We ran r²SCAN on the ZrMnSi (112) surface (space group Pnma, No. 62) and found that its surface energy is 2.00 J m⁻². When the SnI2Cl2 (20-1) surface (space group C2/c, No. 15) is calculated with r²SCAN+rVV10, the surface energy is 0.11 J m⁻².